Calculated properties

According to HSE, an O vacancy near the interface of SiO2 on 4H-SiC(11-20) (1.7 Å into the amorphous SiO2 from interface 2, at a site bonded to 2 Si) (remark: one site in one model; shallow levels aren't counted; the defect moves or rebonds away from this site) has a stable charge state q at EF = EV (4H-SiC) of 2 e and a stable charge state at the CBM of 4H-SiC of 0.00 e.

According to r2SCAN on r2SCAN+rVV10 geometries, a surface O atom (bonded to 3 Ti, and to Ga of the adsorbate; level with the adsorbate-free surface's top heavy atom) beside intact adsorbed GaMe3 on TiN(111) with a mixed O/OH termination (O:OH = 2:1) filling all sites of the next N layer (adsorbed at an areal density of 1.08/nm²) (remark: an idealized termination) has an O Bader charge (ground state) of -1.29 e and a Bader charge on O in the core-hole state, including the charge of the hole of -0.84 e.

According to HSE06-D3(BJ)//r2SCAN+rVV10, the reaction O-SiMe2(NMe2)* + O3 → O-SiMe2(NMeCH2-OOOH)* (oxidant's insertion; following O-H* + SiMe2(NMe2)2 → O-SiMe2(NMe2)* + HNMe2; the grafted Si is bonded to one O of the surface) on SiO2(101) surface (α-cristobalite) bearing 4.9 OH/nm² as single silanols (in-plane supercell area 1.63 nm²) (remark: not checked against measurements; the surface has already gained unpaired spins) has an adsorption energy before reaction (negative if bound) of -0.05 eV.

At the ωB97M-V//ωB97X-D3(BJ) level, gaseous LuCl⁻ (anion of: lutetium monochloride) (remark: more diffuse functions might bind the anion more) shows a 2S+1 (ground state) of 2.

According to r²SCAN, the 4H polytype of SiC (P6₃mc) with aluminum substituted for 2.78% of its carbon atoms (1.3×10²¹ dopants per cm³) (periodic array of neutral dopants, site beside 4 Si (quasi-cubic), at the undoped r2SCAN lattice, site symmetry 3m) (remark: not checked against measurements; another form is close in energy, and other methods may prefer it) has an average bond length around Al of 2.191 Å, a shortest bond length around Al of 2.165 Å, a longest first-neighbour distance around the aluminum atom of 2.199 Å, an off-site displacement of the aluminum atom of 0.07 Å, a total moment μ_tot per dopant of 0.78 Bohr magnetons and a mean NN distance dNN of the replaced atom (undoped host) of 1.887 Å.

According to ωB97M-V/SMD//B3LYP-D4, the wet-etch step in which aqueous OH⁻ cleaves the Si-Si dimer bond of SiH-Si on the H-capped nine-atom Si(100) cage representing silicon (extra explicit waters: 3, etchant: 1 M, mechanism: associative) (remark: this method missed its lab check) has an electronic energy of the product complex relative to the isolated reactants of -120.0 kJ/mol.

At the RPBE on rescaled rev-vdW-DF2 geometries level, the Sb_Si defect 0.6 Å beneath the Ni-terminated (100) surface of δ-Ni2Si (antimony atom shifts off its nominal site on relaxing, crystal axes b < a < c) (remark: the same calculation in rev-vdW-DF2 missed its lab check on pure metals; the clean slab may be magnetic) shows a ΔE for host + SbH3(g) → host with Sb in place of one Si + 3/2 H2(g) + Si(s) of -1.04 eV.

According to r2SCAN with semicore states, an O atom (bonded to 1 Ga and 2 Zn at 1.81 to 1.98 Å) in amorphous GaZnO_x (Ga/Zn = 1/2) (quenched structure 1, no defects) (remark: such values missed their lab check; a learned potential made the glass; the sign means little, as η is near 1) has an electric quadrupole coupling constant C_Q of the O-17 nucleus of 4.16 MHz.

At the ωB97X-D3(BJ) level, the bimolecular gas-phase insertion step SiCl2 + TiI4 → Ti(SiCl2I)I3 (remark: a species has a lower, rearranged form) shows a Hirshfeld charge of the titanium atom in the product of 0.17 e and a Hirshfeld charge of the silicon atom in the product of 0.15 e.

At the RPBE level, a v_Ru-In_Ru pair in hexagonal close-packed Ru (in the lowest-energy configuration along its migration path) (remark: a rival form or path lies close; the same calculation in PBEsol missed its lab check) shows a relaxation volume of 2.2 Å³.

According to HSE06-D3(BJ) on r2SCAN+rVV10 geometries, an individual Se atom on a suspended, defect-free hexagonal bilayer SiO2 membrane (remark: r2SCAN+rVV10 missed the one such barrier measured; the atom probably desorbs more easily than it passes; partly strain, at r2SCAN+rVV10's lattice constant) has a penetration barrier through the sheet from the landing site of 1.14 eV.

According to LC-ωPBE-D3(BJ)/SMD//B3LYP-D4, Si nitride Si-N bond cleavage by F⁻ (Si(OH)3-NH2 cluster, water as solvent) (no further explicit waters, etchant at 1 mol/L, associative path) (remark: this method missed its lab check; in ωB97M-V/SMD it lies below a neighboring minimum, so is no barrier from that side; with so few waters the separated reactants lie too high, so the etchant seems too reactive) has a free energy of the second transition state (Si–N bond breaking) relative to the isolated reactants at 25 °C of -8.9 kJ/mol.